As₂BrCClSr₂ (space group Cm, #8), uniaxial [010] strain of -1% by WC => strain energy E_s 0.214 meV atom⁻¹, uniaxial stress (tension positive) -0.199 GPa
AgCl₃Mg (space group P3̄1m, #162), under biaxial strain of +2.4% in the (112̄0) plane by DFT-r2SCAN => strain energy E_s 3.045 meV atom⁻¹, mean in-plane stress σ_∥ (positive = tensile) 0.858 GPa
ordered Zn₀.₂₅Mg₀.₇₅S₀.₇₅Se₀.₂₅ (space group R3m, #160), under biaxial strain of +0.5% in the (112̄0) plane by SevenNet-l3i5+D3(BJ) (machine-learned potential) => strain energy E_s 0.332 meV atom⁻¹, mean in-plane stress σ_∥ (positive = tensile) 0.473 GPa
KSr2O6I (space group R-3), +0.75% biaxial strain in the (11-20) plane by DFT (LDA) (remark: doubtful: the cells may differ in a second way, such as a distortion that only some of them made, so their differences needn't come from the stated change) => strain energy E_s -2.099 meV atom⁻¹, mean in-plane stress σ_∥ (positive = tensile) 0.077 GPa